Simulation summary

DFT (LDA) predicts that cubic CSi7 (P-43m, No. 215) has an incompressibility of 114 GPa.

DFT-r2SCAN predicts that tetragonal GaPO4 (I-4, No. 82) (in the AlPO4 lattice) has an incompressibility of 24 GPa.

MACE-MPA-0 (machine-learned potential) gives LuGa2AlO6 (R3) an incompressibility of 184 GPa.

SevenNet-0 (machine-learned potential) predicts that Li4FeF7 (F-43m) has an incompressibility of 47 GPa.